crystal  system  theory  remark  substrate workfunction (WF) before SAM deposition [eV]
bare (111)-oriented iridium surface  ordered monolayer of the carboxylic acid C7HF5O2 (R-COOH → RCOO* + ½ H2, R = pentafluorophenyl), areal density 2.62 nm⁻², 1-molecule supercell  rev-vdW-DF2  not checked against measurements  5.78
bare (110)-oriented copper surface  ordered monolayer of the phosphonic acid C8H19O3P (R-PO(OH)2 → RPO3H* + ½ H2, R = octyl), areal density 3.72 nm⁻², 1-molecule supercell  rev-vdW-DF2  not checked against measurements  4.73
bare (111)-oriented silver surface  ordered monolayer of the carboxylic acid C7H6O2 (R-COOH → RCOO* + ½ H2, R = phenyl), areal density 4.63 nm⁻², 2-molecule supercell  optB88-vdW on rev-vdW-DF2 geometries  not checked against measurements; noisy by about 0.05 eV  4.79
bare (111)-oriented aluminum surface  ordered monolayer of the phosphonic acid C18H39O3P (R-PO(OH)2 → RPO3H* + ½ H2, R = octadecyl), areal density 3.63 nm⁻², 1-molecule supercell  optB88-vdW on rev-vdW-DF2 geometries  not checked against measurements; noisy by about 0.05 eV  4.23
uncoated RuAl(110) substrate  ordered monolayer of the thiol C11H22S (R-SH → RS* + ½ H2, R = undec-10-enyl), areal density 3.19 nm⁻², 2-molecule supercell  optB88-vdW on rev-vdW-DF2 geometries  not checked against measurements; r2SCAN+rVV10's magnetism here may be an artefact; noisy by about 0.05 eV  4.92
bare (111)-oriented platinum surface  ordered monolayer of the phosphonic acid C7H9O3P (R-PO(OH)2 → RPO3H* + ½ H2, R = benzyl), areal density 3.75 nm⁻², 1-molecule supercell  r²SCAN+rVV10 on rev-vdW-DF2 geometries  not checked against measurements  5.85
uncoated TiN(100) substrate  ordered monolayer of the sulfonic acid C10H5F17O3S (R-SO3H → RSO3* + ½ H2, R = 1H,1H,2H,2H-perfluorodecyl), areal density 3.74 nm⁻², 2-molecule supercell  optB88-vdW on rev-vdW-DF2 geometries  not checked against measurements; noisy by about 0.05 eV  3.19
bare (110)-oriented molybdenum surface  ordered monolayer of the alcohol C4H10O (R-OH → RO* + ½ H2, R = butyl), areal density 4.77 nm⁻², 1-molecule supercell  optB88-vdW on rev-vdW-DF2 geometries  not checked against measurements; noisy by about 0.05 eV  4.85
bare Co(0001)  ordered monolayer of the alcohol C10H5F17O (R-OH → RO* + ½ H2, R = 1H,1H,2H,2H-perfluorodecyl), 3.81 molecules per nm², 2 per cell  optB88-vdW on rev-vdW-DF2 geometries  not checked against measurements; noisy by about 0.05 eV  5.24
uncoated NiAl(110) substrate  ordered monolayer of the carboxylic acid C7H5F9O2 (R-COOH → RCOO* + ½ H2, R = 1H,1H,2H,2H-perfluorohexyl), areal density 3.46 nm⁻², 2-molecule supercell  optB88-vdW on rev-vdW-DF2 geometries  not checked against measurements; noisy by about 0.05 eV  4.89
uncoated RuO2(110) substrate  ordered monolayer of the sulfonic acid C4H10O3S (R-SO3H → RSO3* + H*, R = butyl, H* on a surface anion), areal density 2.55 nm⁻², 1-molecule supercell  optB88-vdW on rev-vdW-DF2 geometries  not checked against measurements; r2SCAN+rVV10's magnetism here may be an artefact; noisy by about 0.05 eV  5.75
bare (0001)-oriented titanium surface  ordered monolayer of the thiol C18H38S (R-SH → RS* + ½ H2, R = octadecyl), areal density 4.49 nm⁻², 1-molecule supercell  rev-vdW-DF2  not checked against measurements; r2SCAN+rVV10's magnetism here may be an artefact  4.60
bare Ta(110)  ordered monolayer of the phosphonic acid C7H9O3P (R-PO(OH)2 → RPO3H* + ½ H2, R = benzyl), 3.72 molecules per nm², 2 per cell  optB88-vdW on rev-vdW-DF2 geometries  not checked against measurements; noisy by about 0.05 eV  4.98
bare (111)-oriented rhodium surface  ordered monolayer of the sulfonic acid C18H38O3S (R-SO3H → RSO3* + ½ H2, R = octadecyl), areal density 3.22 nm⁻², 1-molecule supercell  optB88-vdW on rev-vdW-DF2 geometries  not checked against measurements; noisy by about 0.05 eV  5.46
bare (110)-oriented tungsten surface  ordered monolayer of the thiol C6HF5S (R-SH → RS* + ½ H2, R = pentafluorophenyl), areal density 2.83 nm⁻², 1-molecule supercell  BEEF-vdW on rev-vdW-DF2 geometries  not checked against measurements  5.07
bare θ-TaN(0001), ending in Ta  ordered monolayer of the carboxylic acid C19H38O2 (R-COOH → RCOO* + ½ H2, R = octadecyl), 3.84 molecules per nm², 2 per cell  BEEF-vdW on rev-vdW-DF2 geometries  not checked against measurements  5.25